Relaxed structures from a DFT study of OH adsorbed on bare tetragonal SrTiO3(001), SrO-ended

They can include metastable forms and reference structures, such as a clean host or a free molecule. Learned potentials proposed many of the starting structures, and made any amorphous part.

A slab (HO57Sr24Ti16, net moment 1 μB), relaxed in r2SCAN+rVV10 with the first 40 atoms held:
98
Lattice="11.0046 0 0 0 11.0046 0 0 0 25" pbc="T T F"
O 5.495 0.001 5
O 10.998 0.001 5
O 2.754 2.752 5
O 8.257 2.752 5
O 5.495 5.503 5
O 10.998 5.503 5
O 2.754 8.255 5
O 8.257 8.255 5
Sr 2.751 0.003 5.193
Sr 8.253 0.003 5.193
Sr 5.499 2.754 5.193
Sr 11.001 2.754 5.193
Sr 2.751 5.505 5.193
Sr 8.253 5.505 5.193
Sr 5.499 8.256 5.193
Sr 11.001 8.256 5.193
Ti 5.501 0.002 6.918
Ti 11.003 0.002 6.918
Ti 2.749 2.753 6.918
Ti 8.252 2.753 6.918
Ti 5.501 5.505 6.918
Ti 11.003 5.505 6.918
Ti 2.749 8.256 6.918
Ti 8.252 8.256 6.918
O 4.061 1.313 6.957
O 9.564 1.313 6.957
O 1.31 1.441 6.95
O 6.812 1.441 6.95
O 4.188 4.064 6.958
O 9.69 4.064 6.958
O 1.437 4.192 6.951
O 6.939 4.192 6.951
O 4.061 6.816 6.957
O 9.564 6.816 6.957
O 1.31 6.943 6.95
O 6.812 6.943 6.95
O 4.188 9.567 6.958
O 9.69 9.567 6.958
O 1.437 9.694 6.951
O 6.939 9.694 6.951
Sr 2.797 0.006 8.928
O 2.729 2.741 8.915
O 8.269 2.734 8.919
Sr 0 2.805 8.924
Sr 5.492 2.751 8.92
O 0.002 5.504 8.912
Sr 2.746 5.498 8.924
O 5.522 5.487 8.898
Sr 8.251 5.508 8.921
Sr 11.002 8.21 8.934
O 2.701 8.298 8.921
Sr 5.508 8.261 8.919
O 8.257 8.268 8.915
O 5.503 11.002 8.911
Sr 8.197 11.001 8.926
O 0.023 10.989 8.951
O 4.201 6.938 10.785
Ti 11.003 11.001 10.816
Ti 5.477 0 10.943
O 1.439 1.296 10.919
O 6.94 1.314 10.879
O 9.702 1.43 10.909
O 4.201 1.455 10.865
Ti 2.742 2.738 10.935
Ti 8.233 2.761 10.923
O 1.313 4.07 10.881
O 6.817 4.066 10.859
O 4.064 4.19 10.86
O 9.571 4.186 10.877
Ti 5.491 5.507 10.886
Ti 11.001 5.519 10.934
O 1.43 6.824 10.875
O 6.941 6.817 10.866
O 9.681 6.933 10.876
Ti 2.756 8.244 10.94
Ti 8.258 8.257 10.933
O 6.81 9.57 10.885
O 4.048 9.705 10.886
O 9.574 9.698 10.902
O 1.288 9.59 11.058
Sr 5.487 2.767 12.64
Sr 2.77 5.498 12.647
Sr 8.232 5.506 12.637
Sr 5.498 8.217 12.643
Sr 8.202 0.005 12.655
Sr 10.986 2.808 12.657
O 5.498 0.016 12.839
O 2.773 2.776 12.834
O 8.226 2.783 12.827
O 5.492 5.514 12.808
O 10.998 5.505 12.84
O 2.898 8.106 12.793
Sr 0.016 8.246 12.78
O 8.239 8.238 12.835
Sr 2.717 10.959 12.772
O 10.752 0.261 12.899
O 1.037 9.935 14.34
H 0.469 10.512 14.858

A slab (HO57Sr24Ti16, net moment 1 μB), relaxed in r2SCAN+rVV10 with the first 40 atoms held:
98
Lattice="11.0046 0 0 0 11.0046 0 0 0 25" pbc="T T F"
O 5.495 0.001 5
O 10.998 0.001 5
O 2.754 2.752 5
O 8.257 2.752 5
O 5.495 5.503 5
O 10.998 5.503 5
O 2.754 8.255 5
O 8.257 8.255 5
Sr 2.751 0.003 5.193
Sr 8.253 0.003 5.193
Sr 5.499 2.754 5.193
Sr 11.001 2.754 5.193
Sr 2.751 5.505 5.193
Sr 8.253 5.505 5.193
Sr 5.499 8.256 5.193
Sr 11.001 8.256 5.193
Ti 5.501 0.002 6.918
Ti 11.003 0.002 6.918
Ti 2.749 2.753 6.918
Ti 8.252 2.753 6.918
Ti 5.501 5.505 6.918
Ti 11.003 5.505 6.918
Ti 2.749 8.256 6.918
Ti 8.252 8.256 6.918
O 4.061 1.313 6.957
O 9.564 1.313 6.957
O 1.31 1.441 6.95
O 6.812 1.441 6.95
O 4.188 4.064 6.958
O 9.69 4.064 6.958
O 1.437 4.192 6.951
O 6.939 4.192 6.951
O 4.061 6.816 6.957
O 9.564 6.816 6.957
O 1.31 6.943 6.95
O 6.812 6.943 6.95
O 4.188 9.567 6.958
O 9.69 9.567 6.958
O 1.437 9.694 6.951
O 6.939 9.694 6.951
O 0.003 0.001 8.912
Sr 2.703 0.003 8.933
Sr 8.302 0.001 8.925
O 2.759 2.742 8.916
O 8.231 2.73 8.919
Sr 0.001 2.755 8.921
Sr 5.493 2.808 8.925
Sr 2.754 5.497 8.919
O 5.5 5.505 8.912
Sr 8.249 5.514 8.92
O 10.989 5.485 8.897
Sr 5.503 8.209 8.927
O 2.79 8.297 8.922
O 8.237 8.27 8.915
Sr 10.997 8.259 8.925
O 5.488 10.985 8.95
Ti 5.494 0.004 10.816
O 1.436 6.799 10.789
Ti 0.012 0.004 10.934
O 1.433 1.318 10.882
O 6.933 1.298 10.912
O 4.197 1.433 10.9
O 9.69 1.436 10.879
Ti 2.749 2.747 10.932
Ti 8.258 2.772 10.923
O 1.31 4.059 10.866
O 6.811 4.061 10.878
O 4.063 4.197 10.881
O 9.563 4.189 10.856
Ti 0 5.515 10.887
Ti 5.497 5.528 10.942
O 6.958 6.8 10.868
O 9.693 6.941 10.86
O 4.203 6.958 10.887
Ti 2.736 8.249 10.941
Ti 8.234 8.262 10.935
O 1.315 9.57 10.875
O 6.793 9.562 10.921
O 9.567 9.692 10.877
O 4.082 9.718 11.055
Sr 11.003 2.774 12.638
Sr 2.711 5.506 12.643
Sr 8.264 5.517 12.641
Sr 10.995 8.236 12.648
Sr 8.307 0.018 12.658
Sr 5.5 2.804 12.655
O 11.003 0.001 12.84
O 2.738 2.766 12.835
O 8.286 2.78 12.827
O 0.008 5.509 12.808
O 5.514 5.503 12.839
O 2.604 8.107 12.794
O 8.279 8.231 12.835
Sr 5.45 8.286 12.773
Sr 2.737 10.987 12.781
O 5.76 0.252 12.899
O 4.43 9.969 14.34
H 5.011 10.54 14.85

A slab (HO57Sr24Ti16, net moment 1 μB), relaxed in r2SCAN+rVV10 with the first 40 atoms held:
98
Lattice="11.0046 0 0 0 11.0046 0 0 0 25" pbc="T T F"
O 5.495 0.001 5
O 10.998 0.001 5
O 2.754 2.752 5
O 8.257 2.752 5
O 5.495 5.503 5
O 10.998 5.503 5
O 2.754 8.255 5
O 8.257 8.255 5
Sr 2.751 0.003 5.193
Sr 8.253 0.003 5.193
Sr 5.499 2.754 5.193
Sr 11.001 2.754 5.193
Sr 2.751 5.505 5.193
Sr 8.253 5.505 5.193
Sr 5.499 8.256 5.193
Sr 11.001 8.256 5.193
Ti 5.501 0.002 6.918
Ti 11.003 0.002 6.918
Ti 2.749 2.753 6.918
Ti 8.252 2.753 6.918
Ti 5.501 5.505 6.918
Ti 11.003 5.505 6.918
Ti 2.749 8.256 6.918
Ti 8.252 8.256 6.918
O 4.061 1.313 6.957
O 9.564 1.313 6.957
O 1.31 1.441 6.95
O 6.812 1.441 6.95
O 4.188 4.064 6.958
O 9.69 4.064 6.958
O 1.437 4.192 6.951
O 6.939 4.192 6.951
O 4.061 6.816 6.957
O 9.564 6.816 6.957
O 1.31 6.943 6.95
O 6.812 6.943 6.95
O 4.188 9.567 6.958
O 9.69 9.567 6.958
O 1.437 9.694 6.951
O 6.939 9.694 6.951
O 0.021 0.019 8.898
O 5.51 0 8.912
Sr 8.245 0.011 8.919
Sr 5.506 2.699 8.925
O 2.762 2.773 8.919
O 8.233 2.76 8.915
Sr 10.999 2.752 8.921
O 0.001 5.504 8.912
Sr 2.698 5.506 8.924
O 5.522 5.524 8.95
Sr 8.297 5.504 8.933
O 2.755 8.238 8.915
O 8.203 8.21 8.921
Sr 0.004 8.253 8.925
Sr 5.496 8.303 8.927
Sr 2.751 10.999 8.92
Ti 5.506 5.505 10.816
O 9.567 9.707 10.784
O 1.437 1.316 10.861
O 6.938 1.308 10.886
O 4.189 1.442 10.875
O 9.69 1.442 10.862
Ti 2.741 2.735 10.923
Ti 8.249 2.76 10.933
O 1.313 4.07 10.882
O 6.806 4.072 10.906
O 4.071 4.204 10.908
O 9.572 4.183 10.876
Ti 10.988 5.503 10.933
O 1.433 6.818 10.881
O 4.206 6.945 10.913
O 9.683 6.936 10.871
Ti 2.764 8.249 10.934
Ti 8.263 8.264 10.94
O 1.31 9.568 10.866
O 6.799 9.551 10.892
O 4.045 9.708 10.863
Ti 5.503 10.983 10.942
Ti 11 10.998 10.887
O 6.917 6.792 11.058
Sr 8.29 0 12.643
Sr 10.998 2.734 12.637
Sr 0.003 8.276 12.647
Sr 2.736 10.994 12.641
Sr 5.495 2.703 12.655
Sr 2.693 5.489 12.657
O 5.481 0.001 12.839
O 2.722 2.724 12.827
O 8.271 2.737 12.836
Sr 8.262 5.524 12.781
O 10.999 5.501 12.84
Sr 5.545 8.223 12.772
O 2.731 8.274 12.834
O 8.404 8.4 12.793
O 10.989 10.998 12.808
O 5.238 5.256 12.897
O 6.569 6.543 14.339
H 5.99 5.977 14.857
